| Formula | Symmetry | Case | Functional | Result | experiment |
|---|---|---|---|---|---|
| Hf5N4 | I4/m, tetragonal | treated as non-magnetic | r2SCAN | density 13.64 g/cm³; cohesive energy 7.43 eV/atom; states at Fermi level 0.443 per eV per atom | - |
| ScSbO4 | Pbcn, orthorhombic | - | r2SCAN+rVV10 | density 5.39 g/cm³; energy above competing phases 36 meV/atom; cohesive energy 5.65 eV/atom | - |
| Li2Ta3N5 | C2/m, monoclinic | - | r2SCAN | density 10.49 g/cm³; energy above competing phases 19 meV/atom; cohesive energy 6.37 eV/atom; states at Fermi level 0.15 per eV per atom | - |
| ordered Zr0.75Ti0.25Fe2 | R3m, rhombohedral | - | r2SCAN | density 7.32 g/cm³; energy above competing phases 2 meV/atom; cohesive energy 5.13 eV/atom; states at Fermi level 0.61 per eV per atom | - |
| Cu2ZnSnTe2S2 | C2, monoclinic | - | r2SCAN+rVV10 | density 5.56 g/cm³; energy above competing phases 58 meV/atom; cohesive energy 3.45 eV/atom | - |
| Ga14AlTiO24 | P1 | - | r2SCAN | density 5.67 g/cm³; energy above competing phases 19 meV/atom; cohesive energy 5.13 eV/atom | - |
| Nb3Te | P4/nmm, tetragonal | - | r2SCAN | density 7.95 g/cm³; energy above competing phases 15 meV/atom; cohesive energy 5.64 eV/atom; states at Fermi level 0.75 per eV per atom | - |
| HfCo2Si2 | I4/mmm, tetragonal | - | r2SCAN | density 8.96 g/cm³; energy above competing phases -11 meV/atom; cohesive energy 5.72 eV/atom; states at Fermi level 0.40 per eV per atom | - |
| Ir2Pt | P-3m1, trigonal | - | r2SCAN+rVV10 | density 22.23 g/cm³; energy above competing phases 47 meV/atom; cohesive energy 7.06 eV/atom; states at Fermi level 1.09 per eV per atom | - |
| LiNbO3-type magnesium titanate | - | - | r2SCAN | density 3.92 g/cm³; energy above competing phases 21 meV/atom; cohesive energy 6.20 eV/atom | MgTiO3 (hexagonal, R-3): density 4 g/cm³ (approximate) |
| dicobalt silicide (Co2Si) | Pnma, orthorhombic | - | PBEsol | density 7.88 g/cm³; energy above competing phases -21 meV/atom; states at Fermi level 0.84 per eV per atom | density 7.28 g/cm³ (273 K) |
| Sc30Ti6N36F | P1, triclinic | treated as non-magnetic | r2SCAN | density 4.47 g/cm³; cohesive energy 6.52 eV/atom; states at Fermi level 0.137 per eV per atom | - |
| tetragonal indium sulfide | - | - | r2SCAN | density 4.50 g/cm³; energy above competing phases -36 meV/atom; cohesive energy 3.50 eV/atom | density 4.613 g/cm³ (β, single crystal), cohesive energy 3.45 eV per atom (heats of formation) |
| Ag2ZnGeTe2Se2 | P1, triclinic | - | r2SCAN+rVV10 | density 5.87 g/cm³; energy above competing phases 31 meV/atom; cohesive energy 3.07 eV/atom | - |
| CuSF | P-1 | - | r2SCAN | density 4.49 g/cm³; energy above competing phases 49 meV/atom; cohesive energy 3.52 eV/atom; states at Fermi level 0.21 per eV per atom | - |
| BiIn2Te3 | P-3m1 | - | r2SCAN+rVV10 | density 7.23 g/cm³; energy above competing phases 55 meV/atom; cohesive energy 2.87 eV/atom; states at Fermi level 0.42 per eV per atom | - |
| Cs3Bi2I6Br3 | P-3m1 | - | r2SCAN+rVV10 | density 4.95 g/cm³; energy above competing phases 5 meV/atom; cohesive energy 2.66 eV/atom | - |
| CsHgTl3 | I4mm, tetragonal | - | r2SCAN | density 8.71 g/cm³; energy above competing phases 10 meV/atom; cohesive energy 1.63 eV/atom; states at Fermi level 0.63 per eV per atom | - |
| MnNb3O6 | C2/m, monoclinic | - | r2SCAN | density 6.05 g/cm³; energy above competing phases 28 meV/atom; cohesive energy 6.48 eV/atom | - |
| Hf3BN2 | P-3m1, trigonal | - | r2SCAN | density 12.80 g/cm³; energy above competing phases 70 meV/atom; cohesive energy 7.32 eV/atom; states at Fermi level 0.19 per eV per atom | - |
| La3Te4 | I-43d | - | r2SCAN | density 6.72 g/cm³; energy above competing phases 16 meV/atom; cohesive energy 4.84 eV/atom; states at Fermi level 0.93 per eV per atom | - |
| CuTaO3 | C2/m | - | r2SCAN | density 7.07 g/cm³; energy above competing phases 42 meV/atom; cohesive energy 6.35 eV/atom | - |
| thiospinel CuIr2S4 | Fd-3m, cubic | - | r2SCAN+rVV10 | density 8.09 g/cm³; energy above competing phases -15 meV/atom; cohesive energy 5.01 eV/atom; states at Fermi level 0.54 per eV per atom | density 7.84 g/cm³ (cuproiridisite) |
| LaNi4B | P6/mmm, hexagonal | - | r2SCAN+rVV10 | density 8.36 g/cm³; energy above competing phases -8 meV/atom; cohesive energy 5.41 eV/atom; states at Fermi level 0.41 per eV per atom | - |
| CuAuSn | F-43m, cubic | - | r2SCAN | density 11.07 g/cm³; energy above competing phases 63 meV/atom; cohesive energy 3.55 eV/atom; states at Fermi level 0.33 per eV per atom | - |
| ZnNiSi2O6 | C2/c | - | r2SCAN+U | density 4.26 g/cm³; energy above competing phases 11 meV/atom | - |
| BaAu2Zn3 | C2/m, monoclinic | - | r2SCAN | density 9.25 g/cm³; energy above competing phases 48 meV/atom; cohesive energy 2.66 eV/atom; states at Fermi level 0.33 per eV per atom | - |
| CuMgV2O7 | Cc, monoclinic | - | r2SCAN | density 3.40 g/cm³; energy above competing phases 7 meV/atom; cohesive energy 5.49 eV/atom | - |
| HfIr2 | Cmmm, orthorhombic | - | PBEsol | density 19.82 g/cm³; energy above competing phases -14 meV/atom; states at Fermi level 0.60 per eV per atom | - |
| o-CsCu5S3 | - | - | r2SCAN | density 5.39 g/cm³; energy above competing phases 11 meV/atom; cohesive energy 3.70 eV/atom | - |
| NbCoGe | Pnma | - | r2SCAN | density 8.89 g/cm³; energy above competing phases 93 meV/atom; cohesive energy 5.43 eV/atom; states at Fermi level 0.32 per eV per atom | - |
| Y5Mo2O12 | C2, monoclinic | - | r2SCAN+U | density 5.48 g/cm³; energy above competing phases -6 meV/atom | - |